detailed balance with unit sticking on r2SCAN+rVV10//rev-vdW-DF2 run on SiHI3 adsorbed on the Co/Si-terminated CoSi(100) surface (remark: the same calculation in rev-vdW-DF2 missed its lab check on binding energies; an adsorbate has partly split; some starts fell apart, so it may be short-lived; the slab's lower magnetic state isn't used) finished: log10 of the desorption rate constant in s⁻¹ (200 °C) = -14.1, log10 of the desorption rate constant in s⁻¹ (300 °C) = -8.7, log10 of the desorption rate constant in s⁻¹ (400 °C) = -4.9
detailed balance with unit sticking on rev-vdW-DF2 run on SiCl3CH3 adsorbed on Si-terminated TaSi2(10-12) (remark: this method missed its lab check on binding energies) finished: log10 of the desorption rate constant in s⁻¹ (200 °C) = 12.1, log10 of the desorption rate constant in s⁻¹ (300 °C) = 12.7, log10 of the desorption rate constant in s⁻¹ (400 °C) = 13.1
detailed balance with unit sticking on optB88-vdW//rev-vdW-DF2 run on N2H4 adsorbed on Ru(10-11) (remark: the same calculation in rev-vdW-DF2 missed its lab check on binding energies) finished: log10 of the desorption rate constant in s⁻¹ (200 °C) = -1.2, log10 of the desorption rate constant in s⁻¹ (300 °C) = 2.0, log10 of the desorption rate constant in s⁻¹ (400 °C) = 4.2
detailed balance with unit sticking on rev-vdW-DF2 run on CO2 adsorbed on Ir(211) (remark: this method missed its lab check on binding energies) finished: log10 of the desorption rate constant in s⁻¹ (200 °C) = 9.2, log10 of the desorption rate constant in s⁻¹ (300 °C) = 10.3, log10 of the desorption rate constant in s⁻¹ (400 °C) = 11.0
detailed balance with unit sticking on optB88-vdW//rev-vdW-DF2 run on Si(CH3)3(OH) on Mo(110) (remark: the same calculation in rev-vdW-DF2 missed its lab check on binding energies) finished: log10 of the desorption rate constant in s⁻¹ (200 °C) = 5.6, log10 of the desorption rate constant in s⁻¹ (300 °C) = 7.5, log10 of the desorption rate constant in s⁻¹ (400 °C) = 8.8
detailed balance with unit sticking on rev-vdW-DF2 run on Al(C2H5)2Cp adsorbed on Al-terminated Al3Ta(110) (remark: this method missed its lab check on binding energies; some starts fell apart, so it may be short-lived) finished: log10 of the desorption rate constant in s⁻¹ (200 °C) = 8.9, log10 of the desorption rate constant in s⁻¹ (300 °C) = 10.5, log10 of the desorption rate constant in s⁻¹ (400 °C) = 11.5
detailed balance with unit sticking on optB88-vdW//rev-vdW-DF2 run on Hacac adsorbed on Ru/Si-terminated CsCl-type RuSi(110), Hacac: acetylacetone (enol) (remark: the same calculation in rev-vdW-DF2 missed its lab check on binding energies) finished: log10 of the desorption rate constant in s⁻¹ (200 °C) = 10.0, log10 of the desorption rate constant in s⁻¹ (300 °C) = 11.6, log10 of the desorption rate constant in s⁻¹ (400 °C) = 12.7
detailed balance with unit sticking on r2SCAN+rVV10//rev-vdW-DF2 run on BH2N(C(CH3)(NCH(CH3)2))(CH(CH3)2) adsorbed on the Co(0001) surface (remark: the same calculation in rev-vdW-DF2 missed its lab check on binding energies) finished: log10 of the desorption rate constant in s⁻¹ (200 °C) = -7.8, log10 of the desorption rate constant in s⁻¹ (300 °C) = -2.9, log10 of the desorption rate constant in s⁻¹ (400 °C) = 0.6
detailed balance with unit sticking on optB88-vdW//rev-vdW-DF2 run on AlF3 on Rh(111) (remark: the same calculation in rev-vdW-DF2 missed its lab check on binding energies) finished: log10 of the desorption rate constant in s⁻¹ (200 °C) = 2.6, log10 of the desorption rate constant in s⁻¹ (300 °C) = 4.9, log10 of the desorption rate constant in s⁻¹ (400 °C) = 6.4
detailed balance with unit sticking on r2SCAN+rVV10//rev-vdW-DF2 run on HN(CH3)2 adsorbate on the silicon-terminated (112) face of tetragonal-phase MoSi2 (remark: the same calculation in rev-vdW-DF2 missed its lab check on binding energies) finished: log10 of the desorption rate constant in s⁻¹ (200 °C) = 1.3, log10 of the desorption rate constant in s⁻¹ (300 °C) = 4.0, log10 of the desorption rate constant in s⁻¹ (400 °C) = 5.8
detailed balance with unit sticking on rev-vdW-DF2 run on PtF6 adsorbed on Si-terminated PtSi(011) (axes b < a < c) (remark: this method missed its lab check on binding energies; some starts fell apart, so it may be short-lived) finished: log10 of the desorption rate constant in s⁻¹ (200 °C) = -51.1, log10 of the desorption rate constant in s⁻¹ (300 °C) = -39.3, log10 of the desorption rate constant in s⁻¹ (400 °C) = -31.1
detailed balance with unit sticking on RPBE//rev-vdW-DF2 run on Cl atom adsorbed on the Si-terminated CoSi2(111) surface (remark: the same calculation in rev-vdW-DF2 missed its lab check on binding energies) finished: log10 of the desorption rate constant in s⁻¹ (200 °C) = -14.5, log10 of the desorption rate constant in s⁻¹ (300 °C) = -9.4, log10 of the desorption rate constant in s⁻¹ (400 °C) = -5.9